Co1 Cu1 Mn2 Sb2 (space group #160), neutral cobalt-site vacancy, supercell size: 24 atoms by DFT (PBE) => density of states within about 0.4 eV of the Fermi energy 0.390 states/eV per atom, DOS spin polarization near EF 35.23 %, cell spin magnetic moment 32.97 μ_B, largest atomic spin magnetic moment 3.826 μ_B
Al1 N3 Sc1 Y1(11-20) surface (space group #156), 9.6-Å-thick slab by DFT (PBE) => mean nearest-neighbour distance 2.051 Å, slab thickness d between the centres of the outermost atoms 8.714 Å, minimum nearest-neighbour distance 1.878 Å
Al1 N3 Sc2 (space group #36) by DFT (PBE) => hole effective mass mh* harmonically averaged over directions 0.423 mₑ
Ir1 Si2 Ti1(010) surface (space group #26), 4.6-Å-thick slab by DFT (PBEsol) => specific surface energy 1.7 J/m^2
Al2Sc4InGaN8 (space group Cmmm) by DFT (PBEsol) => hole effective mass mh* harmonically averaged over directions 0.282 mₑ, enthalpy of mixing ΔH_mix from the I4/mmm end members AlSc2InN4 and AlSc2GaN4 -7.157 meV atom⁻¹
F1 Hf1 N1(100) surface (space group #31), 5.0-Å-thick slab by HSEsol => electron affinity 3.4 eV
GeSnO4 (space group Cmmm) by HSE06@PBE => calculated largest energy gap near the Fermi level 2.767 eV, calculated E_LUMO − E_HOMO 2.767 eV
Ge1 Mg2 N4 Si1 (space group #7) by WC (remark: doubtful: it includes the strain energy of another functional's geometry) => enthalpy of formation -1.0 eV atom⁻¹
Hf1 S1 Se1 (space group #8), 2D slab, 2 ML by DFT (r2SCAN) (remark: doubtful) => CBM effective mass 0.41 mₑ
Bi1 Li1(110) surface (space group #123), 9.4-Å-thick slab by r2SCAN+D3(BJ) (remark: doubtful) => density of states within about 0.2 eV of the Fermi energy 0.474 states/eV per atom
Ge1 Ni1 Pd1 Si1(100) surface (space group #31), 5.0-Å-thick slab by DFT (r2SCAN) => specific surface energy 1.3 J/m^2
MnSe2O6 (space group P21/c), Sb substituting for Se, 12.5% Sb by DFT (r2SCAN) => calculated largest energy gap near the Fermi level 0.959 eV, calculated E_LUMO − E_HOMO 0.959 eV
Ge2 Hf1 Si2 Ti1(110) surface (space group #22), 8.6-Å-thick slab by r2SCAN+rVV10 => specific surface energy 2.2 J/m^2
LaYO3 (space group R32), (10-10) surface, 3.5 Å film by r2SCAN+D3(BJ)-ATM => ionization potential 5.1 eV
Ge2 Ni1 Pd1(100) surface (space group #31), 7.0-Å-thick slab by DFT (PBEsol) => mean nearest-neighbour distance 2.361 Å, slab thickness d between the centres of the outermost atoms 5.127 Å, minimum nearest-neighbour distance 2.283 Å
omeiite (OsAs2) (space group Pnnm), under +0.5% of biaxial strain in the (010) plane by hybrid DFT (HSE06) => calculated largest energy gap near the Fermi level 1.297 eV, calculated E_LUMO − E_HOMO 1.297 eV [measured: unstrained OsAs2 (Pnnm): optical gap 0.9 eV (298 K, approximate, diffuse reflectance)]
Ge1 Si1 (space group #40), neutral germanium-site vacancy (next to 1 Ge and 3 Si), 32-atom supercell, Ge-rich conditions by PET-MAD-S 1.6 (machine-learned potential) (remark: doubtful: a label or description may not fit the structure that was computed) => defect formation enthalpy ΔHf 3.1 eV
WC-type molybdenum phosphide(11-20) surface, 4.9-Å-thick slab by MACE-MPA-0 (machine-learned potential) => specific surface energy 2.3 J/m^2
HfSnGe2O8 (space group Cm) by DFT (PBE) => compression modulus 162 GPa
Bi3 S6 Sb1, 2D slab by HSE06@PBE (remark: doubtful) => electron affinity 4.1 eV
Hf3ZrTi2N6 (space group P-1), neutral Ti-on-Hf antisite (site 1 of 2), 24-atom cell by BLYP => density of states within about 0.4 eV of the Fermi energy 0.398 states/eV per atom
C6 Ge1 Si5 (space group #157) by DFT (PBEsol) => one-third of the trace of the high-frequency dielectric tensor 7.289, mean long-wavelength refractive index 2.700, birefringence (ne − no) 0.064
Nb4CP3 (space group P3m1), neutral Nb vacancy (site 6 of 8), 48-atom cell by r2SCAN+rVV10 => density of states within about 0.4 eV of the Fermi energy 0.443 states/eV per atom
Al6 As3 P2 Sb1 (space group #8) by PET-MAD-S 1.6 (machine-learned potential) => atomic volume 23 A^3/atom